Within DFT (r2SCAN), phenakite-type Be2GeO4 is found to have a bulk modulus K of 175 GPa. Al2Hf3 [P4/mbm, tetragonal] was studied in DFT (r2SCAN), where its bulk modulus K equals 123 GPa.